crystal & space group & method & result \\
\hline
CeHf$_{2}$MoO$_{8}$ & Cmmm, orthorhombic & r²SCAN+U & magnetic moment per atom 0.00 μB per atom \\
AuP$_{2}$O$_{6}$ & C2/c, monoclinic & r²SCAN & mean Bader basin volume V$_{Bader}$ of Au 24.1 Å3; mean Bader basin volume V$_{Bader}$ of P 3.0 Å3; mean Bader basin volume V$_{Bader}$ of O 16.2 Å3 \\
Ti$_{6}$Nb$_{2}$V & C2/m, monoclinic & r²SCAN & largest spin magnetic moment in an atom-centered sphere 2.01 Bohr magnetons \\
SrNi$_{2}$P$_{4}$ & I4/mmm, tetragonal & r²SCAN & rigidity modulus 49.3 GPa; E-modulus 129 GPa; Poisson's ratio (μ) 0.31; mass per unit volume 4.62 g/cc; bulk modulus (K) 111 GPa; universal anisotropic index 0.05 \\
Bi$_{2}$Po$_{2}$Se & R$\bar{3}$m, rhombohedral & r²SCAN+rVV10 & main component V$_{zz}$ of the EFG tensor at Se 1.37 ×10²¹ V/m²; electric field gradient asymmetry η at the selenium nucleus 0.00 \\
NiCuZn6 & I4/mmm & r²SCAN & incompressibility 118 GPa \\
ordered K$_{0.4}$Li$_{0.6}$F & Amm2, orthorhombic & r²SCAN & E above hull 58 meV per atom; cohesive energy (E$_{coh}$) 4.10 eV per atom; mass per unit volume 2.47 g/cc \\
RhPdP & Pnma, orthorhombic & r²SCAN & CIE 1976 lightness 75; CIELAB a* 5; colour coordinate b* 0.00; C*$_{ab}$ 5 \\